{"formula": "orthorhombic Cd₂GeAs₄", "sg": "Pnma", "xc": "r²SCAN+SOC", "energy separation of the spin-split valence bands [meV]": 0.00, "linear-in-k valence-band spin-splitting parameter [eV Å]": 0.00, "spin splitting of the conduction band [meV]": 0.00, "linear spin-splitting coefficient of the conduction band [eV Å]": 0.00}
{"formula": "PbTa2V2O11", "sg": "R-3m", "xc": "r²SCAN+SOC", "energy separation of the spin-split valence bands [meV]": 0.00, "linear-in-k valence-band spin-splitting parameter [eV Å]": 0.00, "spin splitting of the conduction band [meV]": 0.00, "linear spin-splitting coefficient of the conduction band [eV Å]": 0.00}
{"formula": "orthorhombic RbCuCdSe₂", "sg": "Cmme", "xc": "r²SCAN+SOC", "energy separation of the spin-split valence bands [meV]": 0.00, "linear-in-k valence-band spin-splitting parameter [eV Å]": 0.00, "spin splitting of the conduction band [meV]": 0.00, "linear spin-splitting coefficient of the conduction band [eV Å]": 0.00}
{"formula": "SrHfGe2O7", "sg": "C2", "xc": "r²SCAN+SOC", "energy separation of the spin-split valence bands [meV]": 0.00, "spin splitting of the conduction band [meV]": 0.00}
{"formula": "triclinic NH₄Zn₄(NH₃)(PO₄)₃", "sg": "P1̄", "xc": "r²SCAN+SOC", "energy separation of the spin-split valence bands [meV]": 0.00, "linear-in-k valence-band spin-splitting parameter [eV Å]": 0.00, "spin splitting of the conduction band [meV]": 0.00, "linear spin-splitting coefficient of the conduction band [eV Å]": 0.00}
{"formula": "CaZrCl6", "sg": "P-31c", "xc": "r²SCAN+SOC", "energy separation of the spin-split valence bands [meV]": 0.00, "linear-in-k valence-band spin-splitting parameter [eV Å]": 0.00, "spin splitting of the conduction band [meV]": 0.00, "linear spin-splitting coefficient of the conduction band [eV Å]": 0.00}
{"formula": "monoclinic Na₃Ac₂BiS₆", "sg": "C2/m", "xc": "r²SCAN+SOC", "energy separation of the spin-split valence bands [meV]": 0.00, "linear-in-k valence-band spin-splitting parameter [eV Å]": 0.00, "spin splitting of the conduction band [meV]": 0.00, "linear spin-splitting coefficient of the conduction band [eV Å]": 0.00}
{"formula": "C13H6O4S5", "sg": "Cm", "xc": "r²SCAN+SOC", "energy separation of the spin-split valence bands [meV]": 1, "spin splitting of the conduction band [meV]": 1}
{"formula": "triclinic C₂₄H₃₂N₁₀O₁₀Zn", "sg": "P1̄", "xc": "r²SCAN+SOC", "energy separation of the spin-split valence bands [meV]": 0.00, "linear-in-k valence-band spin-splitting parameter [eV Å]": 0.00, "spin splitting of the conduction band [meV]": 0.00, "linear spin-splitting coefficient of the conduction band [eV Å]": 0.00}
{"formula": "triclinic K₄Ta₂S₁₁", "sg": "P1̄", "xc": "r²SCAN+SOC", "energy separation of the spin-split valence bands [meV]": 0.00, "linear-in-k valence-band spin-splitting parameter [eV Å]": 0.00, "spin splitting of the conduction band [meV]": 0.00, "linear spin-splitting coefficient of the conduction band [eV Å]": 0.00}
{"formula": "trigonal Ag₂Hf(PO₄)₂", "sg": "P3̄", "xc": "r²SCAN+SOC", "energy separation of the spin-split valence bands [meV]": 0.00, "linear-in-k valence-band spin-splitting parameter [eV Å]": 0.00, "spin splitting of the conduction band [meV]": 0.00, "linear spin-splitting coefficient of the conduction band [eV Å]": 0.00}
{"formula": "CaPaAsO2", "sg": "I4mm", "xc": "r²SCAN+SOC", "energy separation of the spin-split valence bands [meV]": 100, "linear-in-k valence-band spin-splitting parameter [eV Å]": 1.3, "spin splitting of the conduction band [meV]": 190, "linear spin-splitting coefficient of the conduction band [eV Å]": 1.7}
{"formula": "RbMgInF6", "sg": "Imma", "xc": "r²SCAN+SOC", "energy separation of the spin-split valence bands [meV]": 0.00, "linear-in-k valence-band spin-splitting parameter [eV Å]": 0.00, "spin splitting of the conduction band [meV]": 0.00, "linear spin-splitting coefficient of the conduction band [eV Å]": 0.00}
{"formula": "monoclinic C₈H₁₆N₂O₆", "sg": "P2₁/c", "xc": "r²SCAN+SOC", "energy separation of the spin-split valence bands [meV]": 0.00, "linear-in-k valence-band spin-splitting parameter [eV Å]": 0.00, "spin splitting of the conduction band [meV]": 0.00, "linear spin-splitting coefficient of the conduction band [eV Å]": 0.00}
{"formula": "monoclinic RaHgF₄", "sg": "C2/c", "xc": "r²SCAN+SOC", "energy separation of the spin-split valence bands [meV]": 0.00, "linear-in-k valence-band spin-splitting parameter [eV Å]": 0.00, "spin splitting of the conduction band [meV]": 0.00, "linear spin-splitting coefficient of the conduction band [eV Å]": 0.00}
{"formula": "tetragonal KNa₂AsS₄", "sg": "I4̄2m", "xc": "r²SCAN+SOC", "energy separation of the spin-split valence bands [meV]": 0.00, "spin splitting of the conduction band [meV]": 0.00}
{"formula": "monoclinic C₁₀H₁₀Br₂O₆", "sg": "Cc", "xc": "r²SCAN+SOC", "energy separation of the spin-split valence bands [meV]": 0.00, "spin splitting of the conduction band [meV]": 0.00}
{"formula": "triclinic C₁₆H₁₅NO₄S", "sg": "P1̄", "xc": "r²SCAN+SOC", "energy separation of the spin-split valence bands [meV]": 0.00, "linear-in-k valence-band spin-splitting parameter [eV Å]": 0.00, "spin splitting of the conduction band [meV]": 0.00, "linear spin-splitting coefficient of the conduction band [eV Å]": 0.00}
{"formula": "Ca(BF4)2", "sg": "C2/m", "xc": "r²SCAN+SOC", "energy separation of the spin-split valence bands [meV]": 0.00, "linear-in-k valence-band spin-splitting parameter [eV Å]": 0.00, "spin splitting of the conduction band [meV]": 0.00, "linear spin-splitting coefficient of the conduction band [eV Å]": 0.00}
{"formula": "orthorhombic Rb₂TiSeS₂", "sg": "Cmcm", "xc": "r²SCAN+SOC", "energy separation of the spin-split valence bands [meV]": 0.00, "linear-in-k valence-band spin-splitting parameter [eV Å]": 0.00, "spin splitting of the conduction band [meV]": 0.00, "linear spin-splitting coefficient of the conduction band [eV Å]": 0.00}
{"formula": "Ca2WO5", "sg": "C2", "xc": "r²SCAN+SOC", "energy separation of the spin-split valence bands [meV]": 0.00, "spin splitting of the conduction band [meV]": 78, "linear spin-splitting coefficient of the conduction band [eV Å]": 0.32}
{"formula": "monoclinic PbC₁₀N₂H₈Br₂", "sg": "C2/m", "xc": "r²SCAN+SOC", "energy separation of the spin-split valence bands [meV]": 0.00, "linear-in-k valence-band spin-splitting parameter [eV Å]": 0.00, "spin splitting of the conduction band [meV]": 0.00, "linear spin-splitting coefficient of the conduction band [eV Å]": 0.00}
{"formula": "Cs₂Zn(SO₄)₂·6H₂O Tutton's salt", "xc": "r²SCAN+SOC", "energy separation of the spin-split valence bands [meV]": 0.00, "linear-in-k valence-band spin-splitting parameter [eV Å]": 0.00, "spin splitting of the conduction band [meV]": 0.00, "linear spin-splitting coefficient of the conduction band [eV Å]": 0.00}
{"formula": "rhombohedral Mg₃SnCl₈", "sg": "R3̄m", "xc": "r²SCAN+SOC", "energy separation of the spin-split valence bands [meV]": 0.00, "linear-in-k valence-band spin-splitting parameter [eV Å]": 0.00, "spin splitting of the conduction band [meV]": 0.00, "linear spin-splitting coefficient of the conduction band [eV Å]": 0.00}